Computed values

Within transition-state theory on optB88-vdW//r²SCAN+rVV10, tricarbonyl(2,3-dimethylbutadiene)ruthenium adsorbed on a full inhibitor layer of acetylacetone (enol) (bound by Hacac → C5H7O2* + ½ H2; 2.7 per nm²), less one molecule per cell, on Cu(111) (clean surface) (simulation cell cross-section 1.48 nm²) (remark: not checked against measurements; the inhibitors move aside, over an unknown barrier; with estimated vibrations) is found to have an activation energy for molecular desorption from the Arrhenius equation at 250 °C of 1.03 eV, a log10 of the molecular desorption rate constant in s⁻¹ at 150 °C of 6.1, a log10 of the molecular desorption rate constant in s⁻¹ at 250 °C of 8.5 and a log10 of the molecular desorption rate constant in s⁻¹ at 350 °C of 10.1. Tetrakis(dimethylamido)hafnium adsorbed on a full inhibitor layer of acetylacetone (enol) (bound by Hacac + OH* → C5H7O2* + H2O; 3.3 per nm²), less one molecule per cell, on amorphous HfO2 with 6.7 OH per nm² (1.19 nm² cell) was studied in transition-state theory on ωB97M-V//r²SCAN+rVV10 (remark: not checked against measurements; one patch of a glass that a learned potential made; with estimated vibrations), where its activation energy for molecular desorption from the Arrhenius equation at 250 °C equals 0.75 eV, its log10 of the molecular desorption rate constant in s⁻¹ at 150 °C equals 10.2, its log10 of the molecular desorption rate constant in s⁻¹ at 250 °C equals 11.9 and its log10 of the molecular desorption rate constant in s⁻¹ at 350 °C equals 13.1. Within transition-state theory on r²SCAN+rVV10, RuO4 adsorbed on a full inhibitor layer of butylphosphonic acid (bound by BuPO3H2 + OH* → PC4H10O3* + H2O; 3.4 per nm²) on amorphous SiO2 with 4.1 OH per nm² (1.45 nm² cell) (remark: not checked against measurements; one patch of a glass that a learned potential made; the slab has a lower form; with estimated vibrations) is found to have an activation energy for molecular desorption from the Arrhenius equation at 250 °C of 0.50 eV, a log10 of the pre-exponential factor for molecular desorption in s⁻¹ at 250 °C of 15.4, a log10 of the molecular desorption rate constant in s⁻¹ at 150 °C of 9.4, a log10 of the molecular desorption rate constant in s⁻¹ at 250 °C of 10.6 and a log10 of the molecular desorption rate constant in s⁻¹ at 350 °C of 11.4. Bis(ethylbenzene)molybdenum adsorbed on a full inhibitor layer of aniline (bound by aniline → C6H6N* + ½ H2; 4.5 per nm²), less one molecule per cell, on clean (100) surface of TiN (simulation cell cross-section 1.78 nm²) was studied in transition-state theory on optB88-vdW//r²SCAN+rVV10 (remark: not checked against measurements; a structure isn't fully relaxed; with estimated vibrations), where its activation energy for molecular desorption from the Arrhenius equation at 250 °C equals 1.01 eV, its log10 of the molecular desorption rate constant in s⁻¹ at 150 °C equals 6.4, its log10 of the molecular desorption rate constant in s⁻¹ at 250 °C equals 8.7 and its log10 of the molecular desorption rate constant in s⁻¹ at 350 °C equals 10.3.